Calculated properties

Calculations on CaAsN [P21/m] with DFT-LDA yield a volume of 17.5 A^3/atom.
Calculations on Mg3Zn4S7 [R3m] with DFT (r2SCAN) yield a ΔEf of -1.27 eV atom⁻¹.
Calculations on AuLiCu2 [P4/mmm] with DFT (r2SCAN) yield a 300 K lattice-scattering resistivity in the basal plane of 4.438 μΩ-cm, an e-ph resistivity at 300 K (I ∥ c) of 3.879 μΩ-cm, an EPC constant λ of 0.200 and a mean free path of electrons at 300 K of 23.95 nm.
Calculations on Sr2MgSb2 [Cmc21] (uniaxial [001] strain of -0.8%) with hybrid DFT (HSE06) yield a volume of 34.1 A^3/atom.
Calculations on VH4O2Cl2 [C2/m] with DFT (r2SCAN) (remark: not the ground state) yield a volume of 12.7 A^3/atom.
Calculations on Ca5VO6 [C2/m] (uniaxial [010] strain of -1%) with hybrid DFT (HSE06) (remark: not the ground state) yield a magnetic moment of 0.25 Bohr magnetons per atom.
With optB88-vdW, we obtain for BSb (boron antimonide) [P42/mnm] a theoretical E_gap of 0.75 eV.
Calculations on ZnAsTe [Pmn21] (in the unit cell of CoAsTe) with HISS yield a DOS within ~0.2 eV of EF of 0.338 states/eV per atom.
Calculations on thortveitite-type scandium pyrogermanate [C2/m] ((100)-plane biaxial strain: +1.5%, cell clamped out of plane) with MACE-MPA-0+D3(BJ) (machine-learned potential) yield a ΔE vs. the undeformed cell of 5.523 meV per atom and a direction-averaged in-plane stress σip (positive for tension) of 4.529 GPa.
With HSEsol, we obtain for TaCuAl [Imma] a DOS within ~0.4 eV of EF of 0.394 states/eV per atom.
With DFT (PBEsol), we obtain for PbSi3 [P3m1] (in the unit cell of SnSi3) a DOS within ~0.2 eV of EF of 0.211 states/eV per atom and a Fermi-surface average of vF of 4.128 10⁵ m/s.
Calculations on Rh3Pd3Zn3InGa2 [Cmm2] (at p = 8 GPa) with hybrid DFT (HSE06) (remark: without LO-TO splitting) yield a highest optical phonon frequency at Γ of 255 cm^-1.
With DFT-LDA, we obtain for RbPBr6 [C2/m] (ε_biax = -1.5% in the (001) plane) a volume of 29.6 A^3/atom.
Calculations on Sr2ZnBiAs [Cmc21] with HSEsol yield a theoretical E_gap of 0.55 eV.
With hybrid DFT (HSE06), we obtain for Cd3ZnSe4 [R3m] (at p = 4 GPa) (remark: without LO-TO splitting) a highest optical phonon frequency at Γ of 240 cm^-1.
Calculations on SrMg2Zn2 [I4/mmm] with DFT (PBEsol) yield a ΔEf of -0.16 eV atom⁻¹.